DFT results

According to DFT-PBEsol, Ta3NbW2Pt2 (Pmm2) has a formation energy per atom of -0.3 eV per atom.
At the DFT-PBEsol level, SrAl2P2 (P63/mmc) shows an arithmetic mean of the Voigt and Reuss shear moduli of 44.24 GPa, a VRH Young's modulus of 109.0 GPa, a C11 of 130.6 GPa, a C12 of 38.80 GPa, a C13 of 35.70 GPa and a C33 of 128.4 GPa.
According to DFT-HSE06, FeCoPd6 (P4/mmm) (at 5 GPa) has a near-Fermi-level density of states (DOS, window half-width ≈ 0.2 eV) of 0.463 states/eV per atom, a spin polarization around the Fermi energy of -57.65 % and a highest spin magnetic moment among all atomic sites of 3.751 μB.
According to HSE06+D3, C₆H₁₂N₂O₄ (P-1, No. 2) (under 4 GPa) has a calculated Eg^dir of 4.793 eV.
According to DFT-PBEsol, Pd₈Mn (I4/mmm, No. 139) (↑↓↑↓ spin stacking of (110) planes) has a near-Fermi-level density of states (DOS, window half-width ≈ 0.4 eV) of 1.305 states/eV per atom and a highest spin magnetic moment among all atomic sites of 3.888 μB.
At the rev-vdW-DF2 level, ordered WS₁.₅Se₀.₅ (Cm, No. 8) (+2.4% biaxial strain in (100), no Poisson relaxation) shows a calculated Eg^dir of 1.488 eV.
According to DFT-r2SCAN, MnAg3 (Pm-3m) (on the lattice of MnPt3) has a near-Fermi-level density of states (DOS, window half-width ≈ 0.2 eV) of 0.409 states/eV per atom, a mean Fermi speed of 7.814 10⁵ m/s, a spin polarization around the Fermi energy of -37.17 %, an arithmetic mean of the Voigt and Reuss shear moduli of 48.77 GPa, a VRH Young's modulus of 135.1 GPa and a C11 of 221.4 GPa.
According to HSE06+D3, ZrSn₂S₂Se₄ (Cm, No. 8) (under 4 GPa) has an a of 13.38 Å, a unit cell dimension b of 3.686 Å, a length of lattice vector c of 8.509 Å, a density of 5.742 g cm⁻³, a mean NN distance of 2.595 Å and a minimum first-shell distance around S of 2.532 Å.